Simulation summary

When Sc5Ag4Li [P4/mmm] is calculated with DFT-r2SCAN, the mean atomic volume is 20.1 A^3/atom.
When ZnPbS2 [P4/mmm, no. 123] (cell parameters taken from PbZnSe2) is calculated with DFT-r2SCAN, the D(E) averaged from about 0.2 eV below to about 0.2 eV above E_F is 0.180 states/eV per atom and the Fermi-surface average of v_F is 6.476 10⁵ m/s.
When Pt5SSe4Te5 [P3m1, no. 156] is calculated with rev-vdW-DF2, the mean atomic volume is 22.3 A^3/atom.
We ran r²SCAN+D3(BJ) on C12H24N2S2 [P-1, no. 2] (under 4.5 GPa) and found that its direction-averaged hole mass m_h (harmonic mean) is 5.053 m0.
We ran RPA@r²SCAN on ZrSrSO6 [P312, no. 149] and found that its E_f is -2.30 eV per atom.
We ran DFT-HSE06 on Ga3Ca3Si2SbO14 [P321, no. 150] and found that its calculated VBM–CBM gap is 5.48 eV.
When CrZrSb [Pnma, no. 62] (uniaxial strain ∥ [010]: -0.8%) is calculated with DFT-PBEsol, the mean atomic volume is 18.7 A^3/atom.
We ran DFT-HSE06 on ordered Sn0.3Ge0.4Si0.3 [Imm2, no. 44] and found that its a-axis lattice constant is 4.153 Å, its length of lattice vector b is 4.153 Å, its lattice constant c is 29.39 Å, its ρ_calc is 4.788 g/cm3, its avg. NN distance r_NN is 2.526 Å and its smallest first-neighbour distance of silicon is 2.461 Å.